- SnSe2 on MoSTe: HSE06 with r2SCAN's spin-orbit shift (remark: unreliable, as it has next to no gap) calculated energy gap of MoSTe 1.49 eV, calculated energy gap of SnSe₂ 1.45 eV
- BaSb₂O₆(101̄2)/hexagonal GaN(112̄0) stack: r2SCAN+rVV10 work of separation 1.55 J/m^2, closest atomic contact across the interface 1.94 Å, interfacial dipole energy -0.623 eV
- AlGaN₂(110) [wurtzite (10-10)]/CaMg₂N₂(0001) stack, fit 2: r2SCAN+rVV10 work of separation 1.69 J/m^2, closest atomic contact across the interface 1.90 Å, interfacial dipole energy 1.81 eV
- Ag(111)/B(011̄2) stack, fit 4: r2SCAN+rVV10 (remark: this method failed a lab check: work of separation) work of separation 2.16 J/m^2
- Ba₂ZrO₄(001)/SrBi₂O₄(100): r2SCAN+rVV10 with HSE06 band edges valence-band edge of Ba₂ZrO₄ above that of SrBi₂O₄ 0.335 eV, conduction-band edge of Ba₂ZrO₄ above that of SrBi₂O₄ 1.41 eV
- Mo(110)/ZrN(001) (rock salt type) stack: r2SCAN+rVV10 work of separation 3.27 J/m^2, adhesion work (no more than twice the surface energy of the metal) 3.27 J/m^2, wetting angle θ 91.8 degrees, separation between the metal and substrate slabs 2.30 Å
- FeCo₃Ge (Cmcm, orthorhombic): r2SCAN meta-GGA minimal coincident interface area (MCIA) with InP(001) at 2% tolerance 140 Å², lattice mismatch strain with the InP(001) substrate at the best simple match 4.1 %
- In₀.₁₈₇₅Al₀.₁₂₅Ga₀.₆₈₇₅As/Al₀.₂₅Ga₀.₇₅As₀.₉₃₇₅Sb₀.₀₆₂₅ heterojunction on a (001) GaAs substrate: HSE06 + spin-orbit coupling conduction-band edge of Al₀.₂₅Ga₀.₇₅As₀.₉₃₇₅Sb₀.₀₆₂₅ above that of In₀.₁₈₇₅Al₀.₁₂₅Ga₀.₆₈₇₅As 0.224 eV, valence-band edge of In₀.₁₈₇₅Al₀.₁₂₅Ga₀.₆₈₇₅As above that of Al₀.₂₅Ga₀.₇₅As₀.₉₃₇₅Sb₀.₀₆₂₅ 0.0356 eV, calculated energy gap of In₀.₁₈₇₅Al₀.₁₂₅Ga₀.₆₈₇₅As 1.23 eV, calculated energy gap of Al₀.₂₅Ga₀.₇₅As₀.₉₃₇₅Sb₀.₀₆₂₅ 1.49 eV
- ordered W₀.₂₅Mo₀.₇₅Se₂ (P6̄m2, hexagonal): r2SCAN+D4 lattice mismatch strain with MoS₂(0001) for the best simple match that retains symmetry 4.76 %
- InN(112̄0)/BiInO₃(110) stack: r2SCAN+rVV10 work of separation 1.27 J/m^2, closest atomic contact across the interface 2.09 Å, interfacial dipole energy -0.0412 eV
- RuAl(100)/SrO(100) stack: r2SCAN+rVV10 closest atomic contact across the interface 2.24 Å, interfacial dipole energy 2.96 eV
- Au(111)/HfTe₅(010) stack: r2SCAN+rVV10 work of separation 0.651 J/m^2, closest atomic contact across the interface 2.69 Å, Φ(Au) − Φ(HfTe₅) 0.657 eV